Computed values

| Crystal | Space group | System | Method | Remark | Result |
|---|---|---|---|---|---|
| reaction of HCl with Ge(OGeH₃)(OH)₂–OGeH₃ (model compound for GeO₂) that cleaves the Ge–O linkage in aqueous solution | - | 3 further explicit waters, etchant at 1 mol/L, its parts already together, associative path | ωB97M-V/SMD//B3LYP-D4 | this method missed its lab check | electronic part (gas phase) of the Gibbs activation barrier at 25 °C -117.9 kJ/mol; continuum solvation contribution to the Gibbs energy of activation at 25 °C 76.0 kJ/mol; vibrational zero-point term in the activation Gibbs energy at T = 25 °C 8.2 kJ/mol; thermal enthalpy part of the Gibbs energy barrier at 25 °C 2.4 kJ/mol; contribution of the entropy of activation to ΔG‡ at 25 °C (−TΔS‡) 51.0 kJ/mol |
| gaseous TaBr5 | - | 10 Pa in 100 Pa of N2 | r²SCAN-D4//PBE0-D3(BJ) | not checked against measurements | log10 f_monomer at equilibrium, formula-unit basis, 100 °C 0.0; log10 f_monomer at equilibrium, formula-unit basis, 200 °C 0.0; log10 f_monomer at equilibrium, formula-unit basis, 300 °C 0.0; log10 f_monomer at equilibrium, formula-unit basis, 400 °C 0.0 |
| a-InGaZnO₄ obtained at a quenching rate of 270 K ps⁻¹ | - | O atom (bonded to 2 Ga and 1 Zn; 3.18 Å from the defect) at interstitial H (charge -1; as H on metal; nearest metals Ga at 1.6 Å, Zn at 2.3 Å, Zn at 2.5 Å, In at 3.1 Å and Ga at 3.1 Å) | LAK on r²SCAN geometries | such values missed their lab check; a learned potential made the glass; usually not the lowest form at this charge | ¹⁷O quadrupolar coupling constant C_Q 5.07 MHz |
| the gas-phase ion-pair formation e⁻ + AlH(OMe) → AlH⁺ + OCH3⁻ + e⁻ | - | - | ωB97M-V//ωB97X-D3(BJ) | not checked against measurements | thermochemical threshold at 0 K 9.97 eV |
| gas-phase reaction GeH₂(CO)⁻ → GeH(CO) + H⁻ | - | - | ωB97M-V//ωB97X-D3(BJ) | not checked against measurements | D(0 K) 2.54 eV |
| P42/nmc-phase HfO₂ whose cation sites are 12.5% Tb and whose O sites are 3.12% vacant, the vacancies compensating the dopant | - | stress-free, one quasi-random Hf28Tb4O62 cell | DFT (r2SCAN) | the same calculation in r2SCAN+rVV10 missed its lab check; the tetragonal cell is distorted, and is tetragonal only on average; the cell is held, and may deform if free | ε_r^S (static, mean) 30.4; smallest principal component of the clamped static dielectric tensor 27.8; intermediate principal static dielectric constant (strain-clamped) 28.6; maximum principal static dielectric constant, strain-clamped 34.9 |
| adsorption structure of SiH₃(NiPr₂) on bare, non-hydroxylated β-Ga₂O₃(010) | - | coverage 0.73 per nm², intact | r²SCAN+rVV10 | partly dissociated, with a bond stretched by over 18%; the surface is metastable, as it has a lower form; at best metastable, as a reacted form is lower in r2SCAN+rVV10 | shortest interfacial N-Ga bond, adsorbate N to substrate Ga 2.01 Å; shortest interfacial H-Ga bond, adsorbate H to substrate Ga 1.75 Å; shortest interfacial Si-O bond, adsorbate Si to substrate O 1.68 Å; largest change in silicon-nitrogen bond length on adsorption 0.350 Å; largest change in silicon-hydrogen bond length on adsorption 0.196 Å; largest change in carbon-nitrogen bond length on adsorption 0.047 Å |
| bixbyite indium oxide | Ia-3 | iron on the indium site, charge +1, spin 2, on the In site with 6 O at a mean 2.19 Å, about C2 symmetry | PBEsol on HSE06 geometries | - | total spin population on the Fe atoms 3.28 electrons; total spin population on the In atoms 0.05 electrons; total spin population on the O atoms 0.66 electrons |
| amorphous In-Ga-Zn oxide (In:Ga:Zn = 1:1:2) | - | Zn atom (bonded to 4 O; 2.51 Å from the defect) at interstitial H (charge -1; as a hydroxyl; nearest metals Zn at 2.4 Å, Zn at 2.5 Å, Zn at 2.6 Å, In at 2.8 Å and Zn at 3.1 Å) | DFT (r2SCAN) | such values missed their lab check; a learned potential made the glass; it may ionize in a larger cell; metals trap two of the electrons, and in HSE06 such forms are almost never as stable as charge +1 | C_Q(⁶⁷Zn) 30.2 MHz; electric-field-gradient (EFG) asymmetry η 0.79 |
| 4H-silicon carbide | P6₃mc | manganese interstitial, 4H polytype, charge +1, no free-carrier scattering, 1e20 defects/cm³, averaged over directions | PBEsol (partly with r²SCAN force constants) + T-matrix and Boltzmann transport | the same calculation in r2SCAN missed its lab check on dopants that give free carriers; the defect's scattering is probably a little low | lattice thermal conductivity reduction at 300 K 50 %; additional thermal resistivity at 300 K 2.4 m K/kW |
| cobalt at the coincidence-lattice interface between Ru(0001) and the N-terminated (0001) face of WC-type TaN | - | one solute atom per 1.01 nm², matched at 16:13 surface cells, rotated by 13.9°, TaN strained by 2.2% and 2.2% | DFT (PBEsol) | not checked against measurements; an idealized interface, with no sites tried inside the TaN | lowest segregation energy, referenced to a substitutional site in bulk Ru (negative values favour segregation) -0.28 eV |
| β-Si₃N₄(0001) surface terminated with 6.0 OH nm⁻² and 6.0 NH nm⁻² | - | reaction O-[C3H9Si]* + MoCl5 → O-MoCl4* + [C3H9Si]Cl at a full inhibitor layer of (dimethylamino)trimethylsilane (bound by SiMe3(NMe2) + H* → SiC3H9* + C2H7N; 2.0 per nm²), less one molecule per cell,, 1.50 nm² cell, gas at 10 Pa | transition-state theory on rev-vdW-DF2//r²SCAN+rVV10 | not checked against measurements; an unconfirmed saddle; the slab has a lower form; with estimated vibrations | log10 of the rate constant from the adsorbed state in s⁻¹ at 400 °C -9.6 |